First-principles data

CaSc2VO6 (P1); r2SCAN+U; widest gap in the phonon density of states: 16 cm^-1
Ba3TiNb2O9 (P-3m1); r2SCAN+U; widest gap in the phonon density of states: 10 cm^-1
SrBiMnFeO6 (R3); r2SCAN+U; widest gap in the phonon density of states: 69 cm^-1